Calculated properties

We ran r²SCAN on the recoil ejection of Cl from the surface of rearranged form of bare monoclinic HfO2(001), then modified (added HCl: 0.9 per nm²) (Cl atom 0.86 Å below the topmost atom, with 2 Cl-Hf bonds to the surface, recoil along the outward surface normal, 1.06 nm² cell, 0 K) and found that its average Cl-Hf bond length to the surface before the kick is 2.65 Å, its Bader charge on the kicked Cl atom before the kick is -0.71 e and its mean partial charge from Bader analysis on the hafnium attached to it before momentum transfer is 2.59 e.